DFT results

1. BiMg2HfO6 (R3): r2SCAN C11 266 GPa, C12 110 GPa, C13 81.0 GPa, C33 202 GPa, C44 79.4 GPa, C14 2.6 GPa
2. AgAuF4 (silver tetrafluoroaurate) (#140): r2SCAN shifted to the HSE06 gap direct-transition absorption onset at α = 1 × 10⁴ cm⁻¹ 2.85 eV, theoretical blueshift of the absorption onset from the bandgap 0.18 eV, direct-transition absorption onset at α = 10 × 10⁴ cm⁻¹ 3.02 eV, α_dir(589 nm) 0.00 per μm, ideal solar cell efficiency η (thickness L = 0.5 μm, direct absorption) 6.2 %
3. Rb2PbAs2O7 (C2/c): r2SCAN principal EFG component V_zz at the Rb site 2.58 ×10²¹ V/m², EFG asymmetry parameter η at the Rb site 0.97, magnitude of C_Q(Rb) 8.33 MHz, highest ν_NQR(Rb) 4.78 MHz, principal EFG component V_zz at the Pb site 9.59 ×10²¹ V/m², EFG asymmetry parameter η at the Pb site 0.32
4. K2Ca2WO6 (C2/m): r2SCAN energy separation ΔE to the next valence band 0.20 eV